near-interface Si vacancy in SiO2/Si(111), 7.8 Å into the Si from interface 2, at a site bonded to 4 Si | HSE (remark: one site in one model) | net spin moment (charge state -2) 0.00 μB | shortest distance across the vacancy, Si-Si (charge state -2) 2.56 Å